Computed values

low-density non-crystalline InGaZnO4 (mass density 4.75 g/cm³), O atom (bonded to 2 In, 1 Ga and 1 Zn; 2.59 Å from the defect) at an O vacancy holding one H (charge +1; as H on metal; the missing O was bonded to 2 Ga and 1 Zn; nearest metals Zn at 2.0 Å, Ga at 2.5 Å, Ga at 3.3 Å, In at 3.6 Å and In at 3.7 Å); DFT (r2SCAN) (remark: such values missed their lab check; a learned potential made the glass; includes a lasting rearrangement of the glass); ¹⁷O quadrupole coupling constant (C_Q): 4.46 MHz; η (EFG): 0.36